Calculated properties

Crystal & Case & Functional & Remark & Segregation energy ΔE$_{seg}$ from a bulk Mo substitutional site (negative if bound) [eV] \\
\hline
aluminum at the [1$\bar{1}$0] tilt Σ3 (111) symmetric coincidence-site-lattice grain boundary in BCC Mo & substituting for Mo 2.9 Å from the boundary plane, one solute atom per 0.69 nm² & r2SCAN & this method missed its lab check & 0.11 \\